First-principles data

Task: estimate the SCAN result for ScAuGa (space group P-6m2, hexagonal) (remark: doubtful: it includes the strain energy of another functional's geometry).
Answer: formation energy -0.97 eV per atom

Q: What does SevenNet-l3i5 (machine-learned potential) give for Ca<sub>2</sub>FeO<sub>3</sub>Cl (space group P4/nmm, tetragonal) (-2% (001) biaxial strain)?
A: The energy relative to the unstrained cell is 6.994 meV/atom and the mean in-plane stress, positive in tension is -3.465 GPa.

Q: What does MACE-MPA-0 (machine-learned potential) give for Ta<sub>6</sub>PtAl (space group Pm-3, cubic)?
A: The shear modulus (Hill average) is 93.18 GPa, the Young's modulus (Hill average) is 242.0 GPa, the elastic constant C11 is 355.3 GPa, the elastic constant C12 is 122.9 GPa, the elastic constant C44 is 80.35 GPa and the Poisson's ratio (Hill average) is 0.299.

Task: estimate the r2SCAN meta-GGA result for W<sub>5</sub>CoRu<sub>5</sub>Pt (space group Imm2, orthorhombic).
Answer: density 16.19 g/cm³, mean distance to the nearest neighbour 2.670 Å, lattice constant a 3.890 Å, lattice constant b 11.73 Å, lattice constant c 7.542 Å and mean distance from the W site to its first shell of neighbours 2.730 Å

Q: What does DFT (PBEsol) give for HfZrSnSe6 (space group P3m1) (at 0.5 GPa)?
A: The lattice constant a is 4.696 Å, the lattice constant c is 11.39 Å, the density is 6.583 g/cm³, the mean distance to the nearest neighbour is 2.721 Å, the shortest distance from Zr to its first shell of neighbours is 2.613 Å and the longest distance from Zr to its first shell of neighbours is 2.882 Å.

Q: What does DFT (PBEsol) give for SrYCuS2Se (space group Cmcm)?
A: The volume is 22.3 Å³ per atom.

Q: What does LAK give for Sc2CS (space group R-3m) (remark: doubtful: it includes the strain energy of another functional's geometry)?
A: The formation energy is -1.51 eV per atom.

Q: What does DFT (PBEsol) give for a two-dimensional crystal of PuBr<sub>3</sub>?
A: The formation energy is -1.76 eV per atom.

When W2B (I4/mcm) is measured, the band gap is 0 eV (a metal, no gap).
Q: What does DFT-LDA give for W2B (space group I4/mcm)?
A: The calculated band gap is 0.00 eV.

Task: estimate the SevenNet-0 (machine-learned potential) result for NbNiSi (space group P4/nmm).
Answer: lowest optical phonon at the zone centre (negative if imaginary) 98.92 cm⁻¹

Q: What does r2SCAN meta-GGA give for Hf<sub>2</sub>Co (space group I4/mcm, tetragonal)?
A: The volume is 17.7 Å³ per atom.

Task: estimate the vdW-DF3-opt2 result for Hf<sub>2</sub>Co<sub>2</sub>Ag (space group P4/mbm, tetragonal).
Answer: density of states within about 0.2 eV of the Fermi level 0.885 states/eV per atom